At the HSE06 level, the complex formed by a carbon-for-oxygen substitution and lithium at an interstitial site in beta-Ga₂O₃ (No. 12) (charge 0, spin 1/2, on the O site with 4 Ga at a mean 2.01 Å, about C1 symmetry, nucleus: Ga with 5 O at 1.92 to 2.12 Å and 1 C at 2.23 Å, 2.23 Å from the atom with the most spin) (remark: this charge is never the stable one; the isotropic part lacks core polarization) shows an isotropic hyperfine parameter a(⁶⁹Ga) of 313 MHz and a ⁶⁹Ga anisotropic hyperfine parameter b (A∥ = a + 2b) of 28.4 MHz.
At the DD-PBE0 on HSE06 geometries level, the complex formed by a cadmium-for-gallium substitution and a germanium-for-gallium substitution in wurtzite GaN (charge +1, spin 1/2, about C1 symmetry, nucleus: Ga with 4 N at 1.93 to 1.95 Å, 1.95 Å from the atom with the most spin, the lower in isotropic coupling's size of 2 such) (remark: the isotropic part lacks core polarization) shows an isotropic hyperfine parameter a(⁶⁹Ga) of -78.5 MHz and a ⁶⁹Ga anisotropic hyperfine parameter b (A∥ = a + 2b) of 1.59 MHz.